First-principles data

- In2Ga4As5Sb (space group P3m1), +2% uniaxial strain along [11-20], other dimensions held: PET-OMat-S (machine-learned potential) ΔE vs. the undeformed cell 2.745 meV/atom, σ_uniaxial (tensile > 0) 1.622 GPa
- Ba3SrO4 (space group Pm-3m), +1.5% shear strain between [110] and [001]: RPBE ΔE vs. the undeformed cell 0.625 meV/atom, shear stress 0.617 GPa
- orthorhombic BST 50/50 (space group Amm2), biaxially strained by +1% in the (010) plane: rigid-ion Morse (force field) (remark: doubtful) ΔE vs. the undeformed cell 2.668 meV/atom, ⟨σ_∥⟩ (tension positive) 3.371 GPa
- indium(III) phosphide, +2% strain along [111], no Poisson relaxation: GFN1-xTB (tight binding) ΔE vs. the undeformed cell 3.667 meV/atom, σ_uniaxial (tensile > 0) 2.187 GPa
- tetragonal VTaO4 (vanadium tantalum oxide) (space group I-4m2), biaxially strained by -3% in the (110) plane: MACE-MPA-0 (machine-learned potential) ΔE vs. the undeformed cell 12.70 meV/atom, ⟨σ_∥⟩ (tension positive) -5.285 GPa
- monoclinic InGa2AsSb2 (space group Cm), +2.4% strain along [100], no Poisson relaxation: MACE-MPA-0+D3(BJ) (machine-learned potential) ΔE vs. the undeformed cell 4.723 meV/atom, σ_uniaxial (tensile > 0) 2.162 GPa
- α-LiAlO2 (space group R-3m), +0.75% biaxial strain in the (0001) plane: MACE-MPA-0 (machine-learned potential) ΔE vs. the undeformed cell 1.477 meV/atom, ⟨σ_∥⟩ (tension positive) 3.730 GPa
- mohite (dicopper tin trisulfide), biaxially strained by +2.4% in the (001) plane: r²SCAN ΔE vs. the undeformed cell 9.382 meV/atom, ⟨σ_∥⟩ (tension positive) 3.185 GPa
- Ge3Si3N8 (space group R3), -2.4% biaxial strain in the (0001) plane: MACE-MPA-0+D3(BJ) (machine-learned potential) ΔE vs. the undeformed cell 19.04 meV/atom, ⟨σ_∥⟩ (tension positive) -12.34 GPa
- MoSSe (space group P63mc), +2.25% biaxial strain in the (0001) plane, other dimensions held: LDA ΔE vs. the undeformed cell 14.28 meV/atom, ⟨σ_∥⟩ (tension positive) 5.593 GPa
- L12 PdAu3, +3% axial strain in the [001] direction: PET-OMat-S (machine-learned potential) ΔE vs. the undeformed cell 2.092 meV/atom, σ_uniaxial (tensile > 0) 1.445 GPa
- monoclinic GeSiAs2Cl2 (space group C2), +2.25% biaxial (001) strain at constant perpendicular cell length: PBE+D3(BJ) ΔE vs. the undeformed cell 2.267 meV/atom, ⟨σ_∥⟩ (tension positive) 0.530 GPa